Computed values

formula & space group & theory & result \\
\hline
MgMnPt4Al2 & R-3m & r²SCAN & plasma frequency ω$_p$ 6.64 eV; rms Fermi velocity ⟨v_F²⟩^(1/2) 8.01 ×10⁵ m/s; λ × ρ$_0$ 9.22 ×10⁻¹⁶ Ω m²; lowest plasma frequency ω$_p$ 6.33 eV; maximum plasma frequency 6.79 eV; resistivity–mean free path product along the best axis 8.89 ×10⁻¹⁶ Ω m² \\
monoclinic Nb$_3$Si$_4$Ti$_2$ & P2$_1$/c & r²SCAN & plasma frequency ω$_p$ 2.87 eV; rms Fermi velocity ⟨v_F²⟩^(1/2) 3.68 ×10⁵ m/s; λ × ρ$_0$ 23.2 ×10⁻¹⁶ Ω m²; lowest plasma frequency ω$_p$ 2.70 eV; maximum plasma frequency 3.05 eV; resistivity–mean free path product along the best axis 20.6 ×10⁻¹⁶ Ω m² \\
monoclinic As$_4$Hf$_2$NiPd$_3$Zr & Pm & r²SCAN & plasma frequency ω$_p$ 0.86 eV; rms Fermi velocity ⟨v_F²⟩^(1/2) 2.22 ×10⁵ m/s; λ × ρ$_0$ 166 ×10⁻¹⁶ Ω m²; lowest plasma frequency ω$_p$ 0.62 eV; maximum plasma frequency 0.97 eV; resistivity–mean free path product along the best axis 119 ×10⁻¹⁶ Ω m² \\
tetragonal Ag$_2$BiY$_5$ & I4/mcm & r²SCAN & plasma frequency ω$_p$ 2.07 eV; rms Fermi velocity ⟨v_F²⟩^(1/2) 2.23 ×10⁵ m/s; λ × ρ$_0$ 27.9 ×10⁻¹⁶ Ω m²; lowest plasma frequency ω$_p$ 1.84 eV; maximum plasma frequency 2.47 eV; resistivity–mean free path product along the best axis 21.0 ×10⁻¹⁶ Ω m² \\
trigonal CdLiPd & P3m1 & r²SCAN & plasma frequency ω$_p$ 6.35 eV; rms Fermi velocity ⟨v_F²⟩^(1/2) 9.54 ×10⁵ m/s; λ × ρ$_0$ 12.2 ×10⁻¹⁶ Ω m²; lowest plasma frequency ω$_p$ 6.09 eV; maximum plasma frequency 6.47 eV; resistivity–mean free path product along the best axis 11.6 ×10⁻¹⁶ Ω m² \\
monoclinic Au$_2$Ba$_6$ORh & P2$_1$/c & r²SCAN & plasma frequency ω$_p$ 1.76 eV; rms Fermi velocity ⟨v_F²⟩^(1/2) 2.47 ×10⁵ m/s; λ × ρ$_0$ 42.1 ×10⁻¹⁶ Ω m²; lowest plasma frequency ω$_p$ 1.64 eV; maximum plasma frequency 1.90 eV; resistivity–mean free path product along the best axis 37.5 ×10⁻¹⁶ Ω m² \\
cubic Cr$_4$NbW & F$\bar{4}$3m & r²SCAN & plasma frequency ω$_p$ 3.63 eV; rms Fermi velocity ⟨v_F²⟩^(1/2) 2.42 ×10⁵ m/s; λ × ρ$_0$ 10.1 ×10⁻¹⁶ Ω m²; current spin polarization -11 % \\
monoclinic AsCu$_2$Ge$_2$P$_3$ & C2 & r²SCAN & plasma frequency ω$_p$ 4.13 eV; rms Fermi velocity ⟨v_F²⟩^(1/2) 5.00 ×10⁵ m/s; λ × ρ$_0$ 16.2 ×10⁻¹⁶ Ω m²; lowest plasma frequency ω$_p$ 4.04 eV; maximum plasma frequency 4.23 eV; resistivity–mean free path product along the best axis 15.8 ×10⁻¹⁶ Ω m² \\